First-principles data

With DFT (r2SCAN), we obtain for MgTiPt₂(110) (space group Fm3̄m, no. 225) a non-dissociative CH₄ adsorption energy with the r2SCAN functional of -0.19 eV.
Calculations on As₂TeSe₂(100) (space group C2/m, no. 12) with DFT (r2SCAN) yield a non-dissociative CH₄ adsorption energy with the r2SCAN functional of -0.07 eV.
With DFT (r2SCAN), we obtain for the (001) surface of Cu2MnSnTe4 (space group I-42m) a non-dissociative CH₄ adsorption energy with the r2SCAN functional of -0.06 eV.
Calculations on La₃IrCd₃(111) (space group Fd3̄m, no. 227) with DFT (r2SCAN) yield a non-dissociative CH₄ adsorption energy with the r2SCAN functional of -0.18 eV.
With DFT (r2SCAN), we obtain for HfAs₂(210) (space group Pnma, no. 62) a non-dissociative CH₄ adsorption energy with the r2SCAN functional of -0.29 eV.
With DFT (r2SCAN), we obtain for Y₂Zn₁₆In(0001) (space group R3m, no. 160) a non-dissociative CH₄ adsorption energy with the r2SCAN functional of -0.20 eV.
Calculations on Zr₂Zn₃Al(111) (space group Pmm2, no. 25) with DFT (r2SCAN) yield a non-dissociative CH₄ adsorption energy with the r2SCAN functional of -0.25 eV.
With DFT (r2SCAN), we obtain for Ni₃Pt₂(011̄) (space group P1̄, no. 2) a non-dissociative CH₄ adsorption energy with the r2SCAN functional of -0.09 eV.
With DFT (r2SCAN), we obtain for the (103) surface of DyNi2As2 (space group I4/mmm) a non-dissociative CH₄ adsorption energy with the r2SCAN functional of -0.17 eV.
With DFT (r2SCAN), we obtain for the (10-11) surface of MoP (space group P-6m2) a non-dissociative CH₄ adsorption energy with the r2SCAN functional of -0.16 eV.
With DFT (r2SCAN), we obtain for Cu₂HgGeSe₃S(001) (space group Cm, no. 8) a non-dissociative CH₄ adsorption energy with the r2SCAN functional of -0.07 eV.
With DFT (r2SCAN), we obtain for Sr₄FeO₆(112̄0) (space group R3̄c, no. 167) a non-dissociative CH₄ adsorption energy with the r2SCAN functional of -0.17 eV.